With DFT (PBEsol), we obtain for the neutral V(Se) defect (site 2 of 3) in ordered MgSe0.75Te0.25 (P3m1, no. 156) (32-site supercell) a mean outward shift of the defect site's first shell of neighbours of -0.233 Å and a largest shift of a host atom of 0.515 Å.
Calculations on a neutral S-on-Hg antisite (site 2 of 2) in Cd3Hg2S5 (R3m) (30-atom cell) with DFT (r2SCAN) yield a mean outward shift of the defect site's first shell of neighbours of -0.028 Å and a largest shift of a host atom of 0.556 Å.